Relaxed structures from a DFT study of the aqueous cleavage of the Si-O bond of Si(OH)F2-OSiH3 (a cluster model of SiO2) by H3PO4; 1 further explicit water

They can include metastable forms and fragments. Learned potentials proposed many of the starting structures.

The reactants' complex (2 F, 9 H, 7 O, 1 P and 2 Si atoms, singlet), relaxed in B3LYP-D4 in a continuum of water:
21
pbc="F F F"
O 0.368 -0.969 1.515
Si -0.85 -0.082 2.087
F -0.705 0.096 3.667
F -2.178 -0.946 1.911
O -1.007 1.358 1.435
Si -0.94 2.492 0.227
O -1.241 -0.572 -1.374
P -0.219 -1.697 -1.852
O 1.17 -0.994 -2.074
O -0.129 -2.607 -0.573
O -0.626 -2.449 -3.051
O 2.288 0.116 0.08
H 1.152 -0.523 1.074
H -0.964 3.821 0.875
H -2.114 2.324 -0.656
H 0.315 2.309 -0.534
H -1.484 0.075 -2.06
H 1.588 -0.545 -1.281
H 0.059 -2.12 0.274
H 3.2 -0.175 0.249
H 2.318 1.088 0.062

The products' complex (2 F, 9 H, 7 O, 1 P and 2 Si atoms, singlet), relaxed in B3LYP-D4 in a continuum of water:
21
pbc="F F F"
O 1.984 1.217 -0.02
Si 1.617 0.477 -1.38
F 0.511 1.266 -2.214
F 2.896 0.437 -2.321
O -1.582 0.587 0.575
Si -2.258 1.966 -0.073
O 1.092 -1.052 -1.226
P 0.335 -2.098 -0.299
O 0.399 -3.454 -1.089
O 0.91 -2.116 1.063
O -1.179 -1.759 -0.418
O 0.625 0.442 2.1
H 1.515 1.012 0.842
H -1.216 3.001 -0.265
H -3.315 2.491 0.826
H -2.85 1.562 -1.367
H 0.809 0.702 3.016
H 1.23 -3.954 -0.999
H 0.773 -0.529 2.031
H -0.866 0.648 1.26
H -1.429 -0.846 -0.041

An intermediate (2 F, 9 H, 7 O, 1 P and 2 Si atoms, singlet), relaxed in B3LYP-D4 in a continuum of water:
21
pbc="F F F"
O 0.57 -1.896 -0.061
Si 0.427 -0.689 1.099
F -0.266 -1.023 2.534
F 1.949 -1.093 1.739
O 0.919 0.877 0.793
Si 2.384 1.637 1.051
O -3.359 0.918 0.018
P -1.917 0.583 -0.53
O -1.12 1.946 -0.543
O -2.098 -0.006 -1.892
O -1.205 -0.341 0.464
O -0.75 -2.084 -2.237
H 1.403 -2.393 -0.033
H 3.459 0.976 0.278
H 2.194 3.021 0.561
H 2.717 1.656 2.492
H -3.385 1.364 0.884
H -0.258 1.827 -0.061
H -1.341 -1.212 -2.176
H -0.15 -1.996 -3.001
H -0.174 -2.072 -1.379

An intermediate (2 F, 9 H, 7 O, 1 P and 2 Si atoms, singlet), relaxed in B3LYP-D4 in a continuum of water:
21
pbc="F F F"
O -1.81 -0.876 1.741
Si -1.783 0.049 0.383
F -3.379 -0.205 -0.005
F -1.957 1.661 0.374
O 0.01 0.386 0.921
Si 0.902 -0.421 2.134
O 0.939 -1.642 -1.079
P -0.108 -0.954 -2.054
O 0.54 0.372 -2.597
O -0.564 -1.799 -3.17
O -1.248 -0.555 -1.072
O 1.292 2.035 -0.631
H -2.633 -1.352 1.929
H 0.387 -0.028 3.458
H 2.276 0.092 1.938
H 0.849 -1.876 1.924
H 1.705 -2.046 -1.524
H 0.871 1.023 -1.917
H 2.246 2.113 -0.458
H 0.952 2.945 -0.674
H 0.514 1.078 0.38
